{"formula": "PF₃⁻ formation via the gas-phase ion-pair process Cu(PF₃) + e → PF₃⁻ + Cu⁺ + e", "xc": "CCSD(T)//ωB97X-D3(BJ)", "remark": "not checked against measurements", "thermochemical threshold at 0 K [eV]": 8.55}
{"formula": "amorphous Si₃N₄, surface groups: 4.3 NH₂/nm² + 4.3 NH/nm²", "case": "reaction Ge2H6 → Ge2H5* + H* (with the H going to the surface's N, opening one of the surface's Si-N bonds), 1.16 nm² of surface per supercell", "xc": "ωB97M-V//r2SCAN+rVV10 with a CCSD(T) cluster correction", "remark": "r2SCAN+rVV10 missed its lab check on barriers; its edge-sharing tetrahedra may be unusually reactive; one patch of a glass that a learned potential made; the slab has a lower form", "transition-state energy referenced to the reactants at infinite separation [eV]": 0.55}
{"formula": "surface reaction AlHBr₂* → AlHBr* + Br* on the Al-terminated γ-TiAl(110) surface", "xc": "r2SCAN+rVV10//rev-vdW-DF2", "remark": "this method puts whole depositions too far uphill; the slab's lower magnetic state isn't used", "reaction energy E_rxn, non-interacting separate adsorbates [eV]": 0.31}
{"formula": "wurtzite Zn₀.₆₇Mg₀.₃₃O doped with Sc (4.17% of cation sites), charge-compensated by cation vacancies (2.08% of cation sites)", "case": "no applied stress, one SQS realization with cell contents Zn₂₉Mg₁₆Sc₂O₄₈", "xc": "r2SCAN+rVV10", "remark": "not checked against measurements", "unit-cell parameter a [Å]": 3.270, "lattice parameter c [Å]": 5.072}
{"formula": "single interstitial Mn atom in a-SiO₂", "case": "charge state q = +2, lowest-energy site per supercell, averaged over supercells", "xc": "r²SCAN", "remark": "a learned potential made the glass", "electrons lost by Mn according to Bader charge analysis [e]": 1.57, "total magnetization [μB]": 5}
{"formula": "wet-etch step in which aqueous F⁻ breaks the B-N bond of the SiBN cluster model B(OH)₂-NHSiH₃", "case": "3 additional explicit H₂O, etchant at 1 mol L⁻¹, associative reaction path", "xc": "ωB97M-V/SMD//B3LYP-D4", "remark": "this method missed its lab check", "relative Gibbs energy of the pre-reactive complex (25 °C, separated reactants as zero) [kJ mol⁻¹]": 20.7, "ΔG_TS1 relative to the sum of the isolated reactants (B–F bond making, T = 25 °C) [kJ mol⁻¹]": 59.2, "relative Gibbs energy of intermediate 1 (adduct, 25 °C, separated reactants = 0) [kJ mol⁻¹]": 42.4, "Gibbs energy ΔG of the 2nd intermediate (addition complex) relative to the infinitely separated reactants at 25 °C [kJ mol⁻¹]": 68.8, "Gibbs energy ΔG of transition state 3 (hydrogen transfer step) with respect to infinitely separated reactants at 25 °C [kJ mol⁻¹]": 72.5, "relative Gibbs energy of intermediate 3 (adduct, 25 °C, separated reactants = 0) [kJ mol⁻¹]": 66.8}
{"formula": "process MoSCl₃(g) + e⁻ → MoCl₃(g) + S⁺(g) + 2e⁻", "xc": "CCSD(T)//ωB97X-D3(BJ)", "remark": "not checked against measurements; some of this molecule's thresholds have a large triples correction", "thermochemical threshold at 0 K [eV]": 14.36}
{"formula": "4H-silicon carbide", "sg": "No. 186", "case": "Ti(Si)-Cᵢ, 4H polytype, charge +2, Cs symmetry, local vibrational mode: the highest of 2, mainly a stretch of C-C", "xc": "RPBE at r2SCAN's lattice", "harmonic vibrational wavenumber [cm⁻¹]": 1643}
{"formula": "gaseous Sn(NH2)4", "case": "name: tetraamidotin", "xc": "r2SCAN-D4//ωB97X-D3(BJ)", "remark": "not checked against measurements", "vertical ionization potential [eV]": 8.32, "adiabatic ionisation potential (AIP) [eV]": 8.19, "adiabatic electron affinity EA_ad [eV]": 0.26, "VDE of the anion [eV]": 1.37}
{"formula": "aqueous oxidation of the Ge-Ge bond of GeH3-GeH3 (a cluster model of germanium) by HO2⁻", "case": "oxidation by a one-step mechanism, 1 mol dm⁻³ etchant, 3 explicit water molecules added", "xc": "ωB97M-V/SMD//B3LYP-D4", "remark": "this method missed its lab check", "relative Gibbs energy of the pre-reactive complex (25 °C, separated reactants as zero) [kJ mol⁻¹]": 17.7, "ΔG of the product complex vs. separated reactants (25 °C) [kJ mol⁻¹]": -323.9}
{"formula": "short-circuited Fe/BaTiO₃/Fe heterostructure (tetragonal P4mm film, all layers (001)-oriented)", "case": "single-domain BaO-terminated slab, 17 cation layers thick, bcc Fe constrained to the slab's in-plane lattice, abrupt contacts", "xc": "RPBE on r2SCAN+rVV10 geometries", "remark": "the same calculation in HSE06 missed its lab check; sensitive to the k-mesh; carriers spilled into the film in r2SCAN+rVV10, so barriers and fields reflect a pinned band edge, not the interface", "EC − EF at the interface that the polarisation points away from [eV]": -0.21, "n-type SBH (polarization into the interface) [eV]": -0.23, "hole barrier height for polarization directed away from the interface [eV]": 2.09, "hole barrier Φh at the interface with positive bound polarization charge [eV]": 2.11}
{"formula": "Mo substituting for Sc at the Σ5 (210)[001] symmetric tilt grain boundary in L1_2-Al₃Sc", "case": "1 solute atom per 1.12 nm²", "xc": "r²SCAN", "remark": "not checked against measurements", "segregation energy at the most stable site, relative to a substitutional site in bulk Al₃Sc (negative = favorable segregation) [eV]": -0.42}